Simulation summary

| crystal | symmetry | system | functional | remark | result |
|---|---|---|---|---|---|
| wurtzite GaN | P63mc | Sr on Ga's site, charge 0, spin 1/2, about Cs symmetry, nucleus: Sr with 5 N at 2.31 to 3.05 Å, part of the defect, 2.32 Å from the atom with the most spin | DD-PBE0 on HSE06 geometries | the isotropic part lacks core polarization | strontium-87 Fermi-contact hyperfine coupling 0.31 MHz; axial part (A∥ − A_iso)/2 of the ⁸⁷Sr hyperfine interaction -13.5 MHz |
| gas-phase protolysis WH2Cp2 + CH3C(O)OH → WH(CH3C(O)O)Cp2 + H2 | - | - | ωB97X-D3(BJ) | - | ΔS_rxn at 298 K and 1 bar -54.1 J/(mol K); reaction zero-point energy change ΔE_ZPE -19.7 kJ mol⁻¹ |
| diamond-cubic Ge | - | Pd_Ge, at the measured lattice, charge 0, atom: Ge with 1 Pd at 2.38 Å and 3 Ge at 2.40 to 2.46 Å, 2.4 Å from the defect | PBEsol ΔSCF on r2SCAN geometries | such values missed their lab check; the ground state's spin is unsure; one k-point can split like atoms by about 0.3 eV; less sure, as charge may have moved towards the hole | Ge 2p core-electron binding energy shift (ΔCEBE) relative to the pristine lattice -0.63 eV |
| ordered Hf₀.₅Zr₀.₅O₂ | Pc, No. 7 | Sc_Hf-Hᵢ, polar orthorhombic phase, Hf and Zr in alternate (001) planes, charge -1, spin 1/2, about C1 symmetry, nucleus: Zr with 7 O at 2.05 to 2.25 Å, 3.54 Å from the atom with the most spin | r2SCAN on HSE06 geometries | hardly checked against measurements for such a metal; this charge is never the stable one; much of the isotropic part may be the PAW potential's error; the isotropic part is numerically unsure by about 3 MHz; the orbital term is left out, and may be large; the isotropic part lacks core polarization; in a test radical the isotropic part was over 25% off the all-electron value | isotropic component of the ⁹¹Zr hyperfine tensor -11.1 MHz |
| clean Cu(111) | - | C atom (bonded to 3 H and C; 6.6 Å above the adsorbate-free surface's top heavy atom) of intact adsorbed Si(OEt)4, surface concentration Γ = 0.67 nm⁻² | r2SCAN ΔSCF on r2SCAN+rVV10 geometries | not checked against measurements | initial-state part of the C 1s shift (relative to C bonded to 3 H and C in gaseous Si(OEt)4, after adding the adsorbate-free surface's work function) 1.75 eV |
| gas-phase abstraction Ru(cymene)(tmm) + F → Ru(cyclo[C(CH(CH3)2)CHCHC(CH2)CHCH])(tmm) + HF | - | cymene: p-cymene, tmm: trimethylenemethane | transition-state theory with Eckart tunneling on ωB97M-V//ωB97X-D3(BJ) | not checked against measurements; in ωB97M-V at 300 °C it's limited by collisions, so only an upper bound; overstated, as the saddle lies below the reactants | log₁₀[k∞(100 °C)/(cm³ molec⁻¹ s⁻¹)] -9.3; log₁₀[k∞(200 °C)/(cm³ molec⁻¹ s⁻¹)] -9.2; log₁₀[k∞(300 °C)/(cm³ molec⁻¹ s⁻¹)] -9.2; log₁₀[k∞(400 °C)/(cm³ molec⁻¹ s⁻¹)] -9.2 |
| alpha-quartz GeO₂ | P3₁21, No. 152 | Al_Ge-Al_Ge, charge -1, spin 1/2, about C1 symmetry, nucleus: O with 2 Al at 1.83 to 1.84 Å, with the most spin | DFT-HSE06 | - | p-projected spin magnetization within the atom's PAW sphere 0.701 electrons |
| non-crystalline In–Ga–Zn oxide with [In]:[Ga]:[Zn] = 1:2:1 | - | O atom (bonded to 2 In and 2 Zn at 1.90 to 2.22 Å), melt-quench model no. 5, without defects | r2SCAN with semicore states | such values missed their lab check; a learned potential made the glass; the sign means little, as η is near 1 | C_Q (e²qQ/h) of ¹⁷O -1.28 MHz |
| zinc blende AlN with Be on 4.17% of the cation sites and Ge on 4.17% of the cation sites | - | stress-free, one quasi-random Al44Be2Ge2N48 cell | HSE06 on r2SCAN+rVV10 geometries | not checked against measurements | relative energy (wurtzite phase = 0) 56.5 meV per formula unit |
| amorphous indium gallium oxide with an atomic In:Ga ratio of 1:5 | - | Ga atom (bonded to 4 O; to 5 O without the defect; 2.19 Å from the defect) at an O vacancy with one H 3.0 Å away (charge -1; as H on metal; the missing O was bonded to 3 Ga; the metals nearest to the vacant site are Ga at 1.4 Å, Ga at 1.7 Å, Ga at 2.2 Å, Ga at 3.5 Å and Ga at 3.5 Å) | DFT-r2SCAN | not checked against measurements; a learned potential made the glass; metals trap two of the electrons, and in HSE06 such forms are almost never as stable as charge +1; includes a lasting rearrangement of the glass; without the cell's charged background, about 0.2 eV higher per unit of positive charge; with the core hole its sign may differ | initial-state ΔBE(Ga 1s) vs. the Ga mean in the defect-free film 0.44 eV; initial-state Ga 1s core-level binding energy shift relative to the same atom in the defect-free structure 0.63 eV |
| α-cristobalite SiO2(101) with 4.9 single silanols per nm² | - | C atom (in C4H10GaO3; bonded to 2 H, O and C) of the adsorbed product of the step O-GaEt2* + O3 → O-GaEt(OOOEt)* (earlier: GaEt3 binds at O-H and loses Et as C2H6), coverage 0.61 per nm² | r2SCAN ΔSCF on r2SCAN+rVV10 geometries | its lab check passed, but had no case like this; the product may have lower forms | BE(C 1s) relative to E_vac of the surface prior to adsorption (single-line experimental calibration) 291.38 eV |
| clean W(110) surface after uptake of 10.6 I atoms/nm² | - | removal of one surface atom as WI5(g), lateral cell area of 0.85 nm² | rev-vdW-DF2//r2SCAN+rVV10 | not checked against measurements; a rebuilt layer, which a real surface needn't reach; an upper bound | ΔE_removal at the most favorable site found, with any ligands drawn from the surface 2.74 eV |